compound  symmetry  theory  net spin moment [Bohr magnetons per atom]
Fe7NiRh  R3  DFT-r2SCAN  2.38